Calculated properties

| Formula | Symmetry | Case | Functional | Remark | Result |
|---|---|---|---|---|---|
| Ba1 O6 Pb1 Ti2 | #123 | - | MACE-MPA-0 (machine-learned potential) | - | heat of formation -2.8 eV atom⁻¹ |
| Ir2PtPdSi4 | Pm | +1.6% biaxial strain in the (001) plane, other dimensions held | optB86b-vdW | - | near-Fermi-level density of states (DOS, window half-width ≈ 0.2 eV) 0.171 states/eV per atom |
| In1 Sb1 Se1 Te2 | - | two-dimensional (2D) nanosheet | hybrid DFT (HSE06) | doubtful | E_vac − E_VBM 5.7 eV |
| Ag4 Hf1 S2 Se2 | #113 | - | DFT (PBE) | - | orientationally averaged effective hole mass (harmonic average) 1.882 m0 |
| Hg1 La1 Ni1 Si1 | #65 | (001) in-plane biaxial strain of +2% | DFT (PBE) | - | V/N 21 Å³/atom |
| Al1 K1 O6 Ti2 | #25 | - | DFT (PBEsol) | - | density 3.207 g cm⁻³; average nearest-neighbor distance 1.858 Å; lattice parameter a 3.715 Å; unit-cell parameter b 7.816 Å; Al-site bond length averaged over the 12 nearest neighbours 2.695 Å |
| La2 Pt1 Si6 | #38 | (001) in-plane biaxial strain of -2.4% | DFT (PBEsol) | - | near-Fermi-level density of states (DOS, window half-width ≈ 0.2 eV) 0.356 states/eV per atom; strain energy 13.18 meV per atom; mean in-plane normal stress in the tension-positive convention -4.517 GPa |
| CsBa2AsBr2 | P-6m2 | +0.75% biaxial strain in the (0001) plane | hybrid DFT (HSE06) | - | calculated smallest direct gap 1.526 eV |
| CsCl-type LiMg | - | at a pressure of 6 GPa | DFT (PBE) | - | near-Fermi-level density of states (DOS, window half-width ≈ 0.2 eV) 0.386 states/eV per atom; Fermi velocity averaged over the Fermi surface 9.325 10⁵ m/s |
| Al2 Ga1 | #164 | -1.5% strain applied along the [0001] axis | DFT (PBE) | doubtful | distance from gallium to the closest atom in its first coordination shell 2.881 Å; maximum first-shell Ga–neighbour separation r_max 2.906 Å |
| cristobalite-type boron arsenate | #82 | biaxially strained by +1.5% in the (110) plane, cell otherwise fixed | BLYP | - | calculated E_gap 4.5 eV |
| Na2TaNbO6 | R-3 | -2% uniaxial strain along [0001] | DFT (PBE) | - | V/N 12 Å³/atom |
| Ga4PAsSb2 | P3m1 | on the lattice of In4PAsSb2 | DFT (PBEsol) | doubtful | Voigt–Reuss–Hill shear modulus 23.01 GPa; Young's modulus (Voigt–Reuss–Hill average) 48.45 GPa; elastic tensor component C11 49.21 GPa; elastic tensor component C12 8.27 GPa; elastic tensor component C13 -2.20 GPa; elastic tensor component C33 56.34 GPa |
| Hg1 Mg1 Te3 Zn1 | #44 | +2% strain applied along the [010] axis | DFT (LDA) | - | orientationally averaged effective hole mass (harmonic average) 0.148 m0 |
| Fe2 Ni1 Pt1 | #65 | (010) in-plane biaxial strain of -3% | EAM (force field) | - | strain energy 9.144 meV per atom; mean in-plane normal stress in the tension-positive convention -4.515 GPa |
| ordered Ba₀.₅Ca₀.₅Pd₂Bi₂ | #139 | - | DFT (r2SCAN) | - | heat of formation -0.5 eV atom⁻¹ |